Computed values

LaCo₃Ni₂ (Cmmm); DFT (PBEsol); density of states within about 0.4 eV of the Fermi energy 1.343 states/eV per atom; near-EF spin polarization -63.67 %; maximum local spin moment 1.415 μ_B
NbVO₅ (Cm); RPBE (remark: doubtful: it includes the strain energy of another functional's geometry); formation energy per atom -2.36 eV per atom
IrCoSi₄ (R-3m), neutral V(Si) defect (10-fold site), pure-element reservoirs, 24-atom supercell; PET-OMat-S (machine-learned potential); E_form 1.99 eV
PbSiGe₂ (Cm), (010) facet, thickness t = 10.5 Å; DFT (PBE); average distance from each atom to its closest neighbor 2.520 Å; separation of the film's two opposite outermost atomic planes 9.426 Å; shortest nearest-neighbor distance 2.398 Å
MgZnO₂ (P3m1), Mn(Zn) defect (site 3 of 3), 16.7% Mn-doped; HSE06 hybrid DFT; total spin magnetic moment of the cell 5 μ_B; maximum local spin moment 4.019 μ_B
FeB-type TiSi (Pnma), (100) surface, 12.8 Å film; DFT-LDA; vacuum work function 3.21 eV
GaAl₃N₂P₂ (Pm), neutral V(Al) defect (site 3 of 3), calculated in a cell of 32 atoms; DFT (PBE); largest displacement magnitude among host-lattice atoms 0.451 Å
InGa₂Al₂As₅ (I-4m2); DFT (PBEsol); bulk elastic modulus 67 GPa
Ir, (111) slab, t ≈ 11 Å, outermost Ir atoms replaced with Ru; PW91; density of states within about 0.2 eV of the Fermi energy 1.156 states/eV per atom
HfZr₂N₃ (P-3m1), neutral V(N) defect (next to 3 Hf and 3 Zr), calculated in a cell of 24 atoms; DFT (PBEsol); average outward displacement of the defect's nearest neighbors 0.038 Å; largest displacement magnitude among host-lattice atoms 0.038 Å
Ba₂HfPbO₆ (P4/mmm); PW91; volume 15.7 A^3/atom
BiSb₃Se₆, 2D form; r2SCAN meta-GGA; E_vac − E_CBM 4.89 eV
Sb2Se3 (Pnma), sheet, 1 layer; PBE+D3(BJ); calculated minimum direct band gap 0.854 eV; vs measured: bulk Sb2Se3 (orthorhombic, Pnma): smallest direct gap = 1.17 eV (298 K)
rhombohedral Bi, (11-20) facet, thickness t = 11.4 Å; r2SCAN+rVV10 (remark: doubtful); density of states within about 0.2 eV of the Fermi energy 0.086 states/eV per atom
Ge3Si3N8 (Pm); DFT (PBE); a-axis lattice constant 7.895 Å; cell length b 3.026 Å; lattice constant c 7.923 Å
ZrSiC₂ (P3m1), (11-20) facet, thickness t = 6.6 Å; PBE0@PBE; ionization energy 4.58 eV